Compound; Symmetry; Case; Theory; Remark; ²⁷Al isotropic hyperfine coupling constant [MHz]; ²⁷Al dipolar hyperfine coupling b (A∥ = a_iso + 2b) [MHz]
wurtzite AlN; P63mc; Y–N complex (Y_Al–N_i), charge +2, spin 1/2, about C1 symmetry, nucleus: Al with 4 N at 1.83 to 2.00 Å, 2.49 Å from the atom with the most spin; HSE06; the isotropic part lacks core polarization; 20.4; 4.59